DFT results

DFT-PBEsol gives tetragonal LaBiAl2O6 (lanthanum bismuth aluminum oxide) (I-42m) a harmonic mean of the directional hole effective masses of 1.207 m₀. MACE-MPA-0 (machine-learned potential) gives hexagonal LaAl2C (lanthanum aluminum carbide) (P6_222) (remark: without LO-TO splitting) a highest Γ-point phonon frequency of 493 1/cm. DFT-PBE gives hexagonal VMoN2 (vanadium molybdenum nitride) (P6_3/mmc) ((0001) plane strained biaxially by +0.8%) a calculated Eg of 0.00 eV. DFT-PBE gives orthorhombic Ru2CTe (Pmn2_1) ((001) plane strained biaxially by +1.6%) an atomic volume of 15.8 A^3/atom.